Simulation summary

compound & symmetry & case & functional & result \\
\hline
BaMg$_2$Cu$_2$ intermetallic & No. 139 & constrained to the CaMg$_2$Cu$_2$ lattice & MS2 & density of states within about 0.2 eV of the Fermi level 0.516 states/eV per atom \\
BaCa & Cmmm & - & SG4 & density of states within about 0.2 eV of the Fermi level 1.220 states/eV per atom; mean Fermi velocity 2.888 10⁵ m/s; Drude plasma energy (mean over directions) 2.615 eV \\
Pd$_2$RhAl intermetallic & No. 123 & - & HSE & density of states within about 0.2 eV of the Fermi level 0.692 states/eV per atom; mean Fermi velocity 4.876 10⁵ m/s; shear modulus (Hill average) 63.98 GPa; Young's modulus (Hill average) 173.3 GPa; elastic constant C11 242.0 GPa; elastic constant C12 183.7 GPa \\
Sr2Al3Ge & R-3m & - & OFR2 & density of states within about 0.2 eV of the Fermi level 0.422 states/eV per atom \\